{"compound": "Ca2SI2", "space_group": "R-3m, no. 166", "method": "r²SCAN+rVV10", "formation energy from the elements [eV per atom]": -2.07}
{"compound": "TiCrBa2Se6", "space_group": "P-3m1, no. 164", "method": "r²SCAN+rVV10", "formation energy from the elements [eV per atom]": -1.56}
{"compound": "Zr3Y2Si4", "space_group": "P21/c, no. 14", "method": "DFT-r2SCAN", "formation energy from the elements [eV per atom]": -0.94}
{"compound": "SrLaAgTeS2", "space_group": "Cmcm", "method": "r²SCAN+rVV10", "formation energy from the elements [eV per atom]": -1.72}
{"compound": "Cr2AgBaO8", "space_group": "P-1, no. 2", "method": "DFT-r2SCAN", "formation energy from the elements [eV per atom]": -1.87}
{"compound": "Cd2PbRb2Se4", "space_group": "C2/m, no. 12", "method": "r²SCAN+rVV10", "formation energy from the elements [eV per atom]": -0.98}
{"compound": "Co2Zr2Mg", "space_group": "Immm, no. 71", "method": "DFT-r2SCAN", "formation energy from the elements [eV per atom]": -0.11}
{"compound": "Tl2PbHgCl4", "space_group": "C2/m", "method": "r²SCAN+rVV10", "formation energy from the elements [eV per atom]": -1.11}
{"compound": "Sc3Ni4Zn4", "space_group": "Immm", "method": "DFT-r2SCAN", "formation energy from the elements [eV per atom]": -0.36}
{"compound": "Pd2RhBa8", "space_group": "C2/m, no. 12", "method": "r²SCAN+rVV10", "formation energy from the elements [eV per atom]": -0.24}
{"compound": "VTa2B2", "space_group": "P4/mbm, no. 127", "method": "DFT-r2SCAN", "formation energy from the elements [eV per atom]": -0.82}
{"compound": "Sc3Sn5", "space_group": "Fddd", "method": "DFT-r2SCAN", "formation energy from the elements [eV per atom]": -0.39}